Simulation summary

Compound  Theory  Result
Pna21 ZnSiN2(100) on Fm-3m SrO(100), fit 2  r²SCAN+rVV10 with HSE06 band edges  valence band offset ΔE<sub>v</sub> (positive if lower in SrO) 0.453 eV; conduction band offset ΔE<sub>c</sub> (positive if lower in SrO) 0.558 eV
P4/nmm InBi(001) grown on Fm-3m BaSe(100)  r²SCAN+rVV10  shortest interfacial contact distance 3.51 Å; interfacial dipole 0.625 eV
P6<sub>3</sub>/m PrBr<sub>3</sub>(10-10) grown on R-3m TlSbTe<sub>2</sub>(01-12), fit 2  r²SCAN+rVV10  work of separation (WoS) 0.423 J/m^2; shortest interfacial contact distance 3.41 Å; interfacial dipole 0.386 eV
P2/c LuTaO<sub>4</sub>(010) on a P6<sub>3</sub>/mmc MoSe<sub>2</sub>(0001) substrate  r²SCAN+rVV10 with HSE06 band edges  valence band offset ΔE<sub>v</sub> (positive if lower in MoSe<sub>2</sub>) -3.64 eV; conduction band offset ΔE<sub>c</sub> (positive if lower in MoSe<sub>2</sub>) 0.663 eV
Fddd TiSi2(010) on Imm2 Cu2GeTe3(010)  r²SCAN+rVV10  work of separation (WoS) 1.49 J/m^2; shortest interfacial contact distance 2.25 Å; contact potential difference (CPD) -0.262 eV
In(101) on Sn-ended Zr2SnC(0001) (211 MAX structure)  r²SCAN+rVV10  interfacial cleavage energy 1.42 J/m^2; W<sub>ad</sub> (capped at 2γ_metal) 1.03 J/m^2; Young–Dupré contact angle 0 degrees; interlayer distance at the interface 2.94 Å
Fd-3m MgSc<sub>2</sub>S<sub>4</sub>(100) on a Fm-3m LaN(100) substrate  r²SCAN+rVV10 with HSE06 band edges  valence band offset ΔE<sub>v</sub> (positive if lower in LaN) -2.07 eV; conduction band offset ΔE<sub>c</sub> (positive if lower in LaN) -0.105 eV
Pnma Co<sub>2</sub>Si(001) grown on P-3m1 BaMg<sub>2</sub>Sb<sub>2</sub>(10-11)  r²SCAN+rVV10  shortest interfacial contact distance 2.49 Å; interfacial dipole 1.44 eV
Fm-3m Rb<sub>2</sub>O(110) grown on F-43m AlP(110)  r²SCAN+rVV10  work of separation (WoS) 1.16 J/m^2; shortest interfacial contact distance 1.70 Å; interfacial dipole -1.86 eV
Ti-ended 211 MAX-structured Ti<sub>2</sub>AlN(0001)–V(110) interface  r²SCAN+rVV10  interfacial cleavage energy 5.04 J/m^2; W<sub>ad</sub> (capped at 2γ_metal) 5.04 J/m^2; Young–Dupré contact angle 43.7 degrees; interlayer distance at the interface 2.33 Å
Pnma SnS(100) grown on P6<sub>3</sub>/mmc SrIn<sub>2</sub>P<sub>2</sub>(10-10)  r²SCAN+rVV10  work of separation (WoS) 0.396 J/m^2; shortest interfacial contact distance 2.78 Å; interfacial dipole 0.0720 eV
In<sub>0.125</sub>Ga<sub>0.875</sub>As<sub>0.625</sub>Sb<sub>0.375</sub>/GaAs<sub>1−x</sub>Sb<sub>x</sub> (x = 0.4375) heterostructure, strained to GaAs<sub>0.5625</sub>Sb<sub>0.4375</sub> (110)  HSE06 + SOC  conduction band offset ΔE<sub>c</sub> (positive if lower in In<sub>0.125</sub>Ga<sub>0.875</sub>As<sub>0.625</sub>Sb<sub>0.375</sub>) 0.0820 eV; valence band offset ΔE<sub>v</sub> (positive if lower in GaAs<sub>0.5625</sub>Sb<sub>0.4375</sub>) 0.0224 eV; calculated band gap E<sub>g</sub> of In<sub>0.125</sub>Ga<sub>0.875</sub>As<sub>0.625</sub>Sb<sub>0.375</sub> 0.643 eV; calculated band gap E<sub>g</sub> of GaAs<sub>0.5625</sub>Sb<sub>0.4375</sub> 0.747 eV